Computed values

According to r²SCAN+SOC, a platinum atom occupying a gallium lattice site in niobium gallium carbide MAX phase (1 in 8) (remark: doubtful) has a substitutional energy of 0.09 eV.
According to r2SCAN, a (11-20)-oriented surface of GaNb4C2P (space group P-6m2, No. 187) (4.8 Å film) has an electronic DOS in a window of about ±0.2 eV centered on the Fermi energy of 0.560 states/eV per atom.